| Compound | Space group | Functional | Result |
|---|---|---|---|
| HgZn3Te4 | P-43m, cubic | HSE06 hybrid DFT | calculated band gap 1.49 eV |
| Sr4BrCl7 | P-43m, cubic | r2SCAN meta-GGA | mean lattice thermal conductivity at 300 K 1.682 W/(m K); mean lattice thermal conductivity at 300 K with a single isotope of each element 1.688 W/(m K) |